DFT results

intermetallic Ba2Ni2In3 [C2/m] / DFT-r2SCAN / mean Bader charge (Ba): 1.10 e / mean Bader charge (Ni): -0.61 e / mean Bader charge (In): -0.32 e
Sr3Ni6Sb4As2 [Immm] / DFT-r2SCAN / mean Bader charge (Sr): 1.39 e / mean Bader charge (Ni): -0.19 e / mean Bader charge (Sb): -0.45 e / mean Bader charge (As): -0.62 e
Pd6AgAu2 [C2/m] / DFT-r2SCAN / mean Bader charge (Pd): 0.02 e / mean Bader charge (Ag): 0.23 e / mean Bader charge (Au): -0.17 e
calcium platinum nitride (CaPtN) [P4_2/mmc] / DFT-r2SCAN / mean Bader charge (Ca): 1.49 e / mean Bader charge (Pt): -0.17 e / mean Bader charge (N): -1.32 e
La2PdAl [R3m] / DFT-r2SCAN / mean Bader charge (La): 0.95 e / mean Bader charge (Pd): -2.02 e / mean Bader charge (Al): 0.13 e
Zr6PdPt [I4/mmm] / DFT-r2SCAN / mean Bader charge (Zr): 0.57 e / mean Bader charge (Pd): -1.42 e / mean Bader charge (Pt): -1.98 e
intermetallic Sr2MgPd2Zn [Ibam] / DFT-r2SCAN / mean Bader charge (Sr): 1.28 e / mean Bader charge (Mg): 1.42 e / mean Bader charge (Pd): -1.99 e / mean Bader charge (Zn): 0.00 e
yttrium gold germanide (Y3Au4Ge4) [Immm] / DFT-r2SCAN / mean Bader charge (Y): 1.74 e / mean Bader charge (Au): -0.84 e / mean Bader charge (Ge): -0.47 e
francium lithium europium bromide (Fr2LiEuBr6) [Fm-3m] / r2SCAN+rVV10 / mean Bader charge (Fr): 0.87 e / mean Bader charge (Li): 0.91 e / mean Bader charge (Eu): 1.85 e / mean Bader charge (Br): -0.75 e
barium tetrahydroaluminate [R-3m] / DFT-r2SCAN / mean Bader charge (Ba): 1.55 e / mean Bader charge (Al): 2.28 e / mean Bader charge (H): -0.76 e
C16H10CoN12 [C2/m] / r2SCAN+rVV10 / mean Bader charge (Co): 1.46 e / mean Bader charge (C): 0.53 e / mean Bader charge (N): -0.97 e / mean Bader charge (H): 0.17 e
lutetium manganese germanide (LuMn6Ge6) [P6/mmm] / DFT-r2SCAN / mean Bader charge (Lu): 1.60 e / mean Bader charge (Mn): 0.26 e / mean Bader charge (Ge): -0.52 e